Computed values

CuSrTeO₆ in P312, trigonal, Srᵢ (q = 0), 27 atoms per supercell, pure elements as reference | SevenNet-0 (machine-learned potential) | energy of formation: -5.78 eV
Cu₄RhSc in F-43m, cubic, Sc_Cu (q = 0), 24 atoms per supercell, pure elements as reference | MS-B86bl (remark: doubtful: it includes the strain energy of another functional's geometry) | energy of formation: 0.33 eV